Within DFT-r2SCAN, an O atom (bonded to 2 In and 2 Zn; 3.96 Å from the defect) at two interstitial H from a split H2 (charge 0; as one H on metal and a hydroxyl; the metals nearest to either H are Zn at 1.7 Å, Zn at 1.8 Å, In at 2.7 Å, Zn at 2.7 Å and Zn at 2.7 Å) in amorphous In-Ga-Zn oxide (In:Ga:Zn = 5:1:6) (remark: such values missed their lab check; a learned potential made the glass) is found to have a C_Q(¹⁷O) of 3.20 MHz and an asymmetry parameter η of the electric field gradient tensor of 0.42.

Within rev-vdW-DF2, Al(N(CH<sub>3</sub>)<sub>2</sub>)3* -> Al(N(CH<sub>3</sub>)<sub>2</sub>)2* + N(CH<sub>3</sub>)<sub>2</sub>* on Al/Ni-terminated NiAl(110) with 3.7×10¹⁴ PF<sub>3</sub> cm⁻² preadsorbed (simulation cell of 1.64 nm² in the surface plane) (remark: this method missed its lab check on clean surfaces' barriers) is found to have a transition-state energy relative to the gas-phase reactant of -0.41 eV and a change in transition-state energy from the clean surface, with both energies relative to the gas of 1.47 eV.

A Ga atom (bonded to 4 O at 1.80 to 1.91 Å; 4.6 Å from the defect's centre; 4.5 Å into the amorphous InGaZnO4 from the interface) at an O vacancy with added H (charge +3; 1.6 Å into the amorphous InGaZnO4 from the interface) in a stack of non-crystalline Al<sub>2</sub>O<sub>3</sub> layer over a non-crystalline InGaZnO<sub>4</sub> underlayer was studied in DFT-HSE06 (remark: one small model of the interface; includes a wider rearrangement of the stack; an unsure alignment; atoms move off their sites; the passivant doesn't stay bonded at the defect), where its ground-state Ga partial charge from intrinsic atomic orbitals equals 0.98 e.

Cl loss from adsorbed SiH<sub>3</sub>Cl to give SiH<sub>3</sub>* and Cl* on the Co/Si termination of CoSi(100) after preadsorption of 4.3 PF<sub>3</sub>/nm² (simulation cell of 1.17 nm² in the surface plane) was studied in harmonic transition-state theory on r2SCAN+rVV10//rev-vdW-DF2 (remark: the same calculation in rev-vdW-DF2 missed its lab check on clean surfaces' barriers; it may split as it lands; the slab's lower magnetic state isn't used), where its log10(k<sub>f</sub>/s⁻¹) at 200 °C equals 4.5, its log10(k<sub>f</sub>/s⁻¹) at 300 °C equals 5.8 and its log10(k<sub>f</sub>/s⁻¹) at 400 °C equals 6.7.

Within DFT-HSE06, Sn on Y's site in cubic Y2O3 (space group Ia-3) (charge 0, spin 1/2, on the Y site with 6 O at a mean 2.28 Å, about S6 symmetry, nucleus: Y with 6 O at 2.28 to 2.29 Å, 5.3 Å from the atom with the most spin, mean of 6 alike) (remark: this charge is never the stable one; the isotropic part lacks core polarization) is found to have a ⁸⁹Y isotropic hyperfine coupling constant of -1.78 MHz and an A<sub>dip</sub>(⁸⁹Y) (A∥ = A<sub>iso</sub> + 2A_dip) of -0.05 MHz.

Within DD-PBE0, H interstitial in amorphous In-Sn-Zn-O (In:Sn:Zn = 4:1:1) (average of all samples) (remark: a learned potential made the glass; not checked against measurements) is found to have an energy below the CB edge at which the formation energies of the most stable +1 site and the most stable -1 site cross (hydride only for charge -1) of -1.06 eV.

Substitutional mercury on the aluminum site in AlN (charge +1, spin 1, about Cs symmetry, nucleus: Al with 4 N at 1.88 to 1.90 Å, 1.9 Å from the atom with the most spin, mean of 2 alike) was studied in DD-PBE0 on HSE06 geometries, where its ²⁷Al C<sub>Q</sub> equals 4.81 MHz and its local spin population from Voronoi analysis equals -0.002 electrons.

Within r2SCAN+rVV10, B/Y co-doped zinc-blende AlN (4.17% B and 4.17% Y, as fractions of cation sites) (zero stress, one Al<sub>44</sub>B<sub>2</sub>Y<sub>2</sub>N<sub>48</sub> special quasirandom structure (SQS)) is found to have an average volume per cation of 20.90 Å^3.

The removal of one surface atom as GeCl2(g) on Ge(110), with one H on each top Ge atom, after adsorbing 4.4 HCl per nm² (1.36 nm² cell) was studied in RPBE//r2SCAN+rVV10 (remark: not checked against measurements; a rebuilt layer, which a real surface needn't reach; an upper bound), where its removal energy at the easiest site found, with any ligands taken from the surface equals -0.05 eV.

Within PBEsol ΔSCF on r2SCAN+rVV10 geometries, a C atom (in C4H13AlNO; bonded to 2 H, N and C) of the adsorbed product of the step O-AlH2(NEtMe2)* + H2O → O-AlH(OH)(NEtMe2)* + H2 (earlier: AlH3(NEtMe2) binds at O-H and loses H as H2) on (0001)-oriented α-Al<sub>2</sub>O<sub>3</sub> with its surface hydroxylated to 15.3 bridging OH per nm² (coverage = 0.73/nm2) (remark: not checked against measurements; the product may have lower forms) is found to have a core-level C 1s binding-energy shift (relative to C bonded to 2 H, N and C in gaseous AlH3(NEtMe2)) of -2.03 eV.

a Si dangling bond (backed by two Si and one O) near the interface of Al2O3 on Si(001) (0.6 Å into the Si from interface 1, the upper (001) face of Si against Al2O3, total charge 0, reaction: Si-H → bare Si + H on a nearby anion) was studied in HISS (remark: one path at one site in one model; the same calculation in HSE06 missed its lab check), where its E<sub>a</sub>,fwd equals 2.19 eV.

gaseous InCl2(iPr-amd) (name: dichloro(N,N'-diisopropylacetamidinato)indium) was studied in ωB97M-V without VV10//ωB97X-D3(BJ), where its μ<sub>tot</sub> equals 6.59 D.

the wet-etch step in which HF in water breaks the Si-O bond of the SiO<sub>2</sub> cluster model SiF<sub>3</sub>-OSiH<sub>3</sub> (associative pathway, 6 additional explicit waters, etchant concentration 1 mol/L) was studied in r2SCAN-D4/SMD//B3LYP-D4 (remark: this method missed its lab check; in ωB97M-V/SMD it lies below a neighboring minimum, so is no barrier from that side), where its free energy of the third activated complex (H transfer) relative to the sum of the individual reactant free energies at 25 °C equals -15.0 kJ/mol.

Within PBEsol on HSE06 geometries, substitutional technetium on the gallium site in GaN (charge +1, spin 1/2, about Cs symmetry, nucleus: Ga with 4 N at 1.93 to 1.98 Å, 3.15 Å from the atom with the most spin, mean of 4 alike) (remark: the isotropic part lacks core polarization) is found to have a ⁶⁹Ga isotropic hyperfine coupling of 22.4 MHz and an anisotropic part (A∥ − a<sub>iso</sub>)/2 of the ⁶⁹Ga hyperfine interaction of 2.02 MHz.

Au migration by the vacancy mechanism in MoP (space group P-6m2) (on Mo's site, paired with a vacancy of Mo, rich limits set by the pure elements or spontaneous vacancies, ignoring other compounds) was studied in PBEsol on r2SCAN geometries (remark: the same calculation in r2SCAN missed its lab check; a structure wasn't relaxed in its final electronic state; a saddle isn't fully relaxed; diffusion in real samples may be far faster), where its diffusion activation energy at the equilibrium vacancy concentration under Mo-rich conditions equals 6.18 eV and its diffusion activation energy at the equilibrium vacancy concentration under P-rich conditions equals 4.65 eV.

Substitutional platinum on the gallium site in GaAs (charge +1, spin 1, about Cs symmetry, nucleus: As with 4 Ga at 2.45 to 2.46 Å, 6.16 Å from the atom with the most spin, mean of 2 alike) was studied in DFT-HSE06 (remark: the ground state is unsure; sensitive to the k-mesh; the isotropic part lacks core polarization; in a test radical the isotropic part was over 25% off the all-electron value), where its ⁷⁵As isotropic hyperfine coupling constant a<sub>iso</sub> equals 19.6 MHz and its axial component T of the As-75 hyperfine tensor (A∥ = a<sub>iso</sub> + 2T) equals 4.69 MHz.

Within LAK on r2SCAN geometries, an O atom (bonded to 2 Ga and 1 Zn; 2.42 Å from the defect) at interstitial H (charge -1; as H on metal; nearest metals Ga at 1.6 Å, Ga at 2.0 Å, Ga at 2.9 Å, In at 3.0 Å and Zn at 3.3 Å) in amorphous In-Ga-Zn oxide (In:Ga:Zn = 1:3:6) (remark: such values missed their lab check; a learned potential made the glass; usually not the lowest form at this charge) is found to have a C_Q(¹⁷O) of 5.37 MHz.

Within r2SCAN+rVV10, a lone Ta atom adsorbed on Ir(111) with both in-plane lattice constants expanded by 3% (remark: the program warned about an electronic state) is found to have an E<sub>hcp</sub> − E<sub>fcc</sub> of -0.343 eV.

Within rev-vdW-DF2, SiH3Cl adsorbed on Si-terminated C54-TiSi2(111) precovered with 3.7 N(CH3)2 per nm² (1.36 nm² cell) (remark: this method missed its lab check on clean surfaces; an adsorbed state may be short-lived; it may split as it lands) is found to have a binding energy to the surface (negative if bound) of -0.30 eV.

Within ωB97X-D3(BJ), an intermediate of the gas-phase ligand exchange Ta((CH3)3CN)(N(CH3)2)3 + AlH(CH3)2 → TaH((CH3)3CN)(N(CH3)2)2 + Al(N(CH3)2)(CH3)2 (singlet, with both the old and the new bonds) is found to have an Al–N distance (bond formed in the reaction) of 1.95 Å and an aluminum-nitrogen bond order from Mayer analysis for the bond that the reaction forms of 0.59.

A complex of a vacant oxygen site and substitutional nitrogen on the oxygen site in monoclinic Ga<sub>2</sub>O<sub>3</sub> (O sites with 3 Ga ligands, mean bond length 1.91 Å, and 4 Ga ligands, mean bond length 2.01 Å, net spin moment 1 μB when the charge is 0 and 0 μB when it is -1, metastable geometry at charge -1) was studied in DFT-HSE06 (remark: one charge is never the lowest (negative U)), where its (0/−) thermodynamic transition level above the valence band edge equals 3.31 eV and its (0/−) thermodynamic transition level below the conduction band edge equals 0.90 eV.

Within PBE0-D3(BJ) on r2SCAN+rVV10 geometries, the reaction Si-O + H2O → Si-OH + H-O of one molecule with one Si-O bond in TiSi<sub>2</sub>O<sub>6</sub> glass (arithmetic mean across 3 typical bonds) (remark: barely checked against measurements; a learned potential made the glass; probably about 0.2 eV too low, to judge by coupled cluster on molecules; the search is unsure in glasses with a metal; at some sites the attacked bond doesn't fully break; at some sites a higher saddle may lie on the way) is found to have a transition state energy E<sub>TS</sub> (referenced to the free gas and pristine glass) of 1.20 eV.

Within DFT-r2SCAN, a complex of interstitial hydrogen and substitutional tantalum on the hafnium site in baddeleyite-type HfO<sub>2</sub> (net magnetization 0 μB (q = 0), 1 μB (q = -1)) (remark: the host also self-traps holes; such values missed their lab check) is found to have a spectral width of the emission at T = 0 K (h⁺ capture, initial q = -1) of 0.50 eV.

Within HSE06 ΔSCF on r2SCAN geometries, a complex of substitutional gallium on the zirconium site and substitutional gallium on the zirconium site in monoclinic ZrO<sub>2</sub> (space group P2<sub>1</sub>/c) (charge 0, atom: O with 1 O at 1.50 Å, 1 Ga at 1.91 Å and 1 Zr at 2.78 Å, 1.9 Å from the defect) (remark: such values missed their lab check) is found to have an O 1s binding energy shift with respect to the corresponding site in the pristine bulk of 2.45 eV and an O 1s binding energy minus its site-averaged value in the defect-free lattice of 2.20 eV.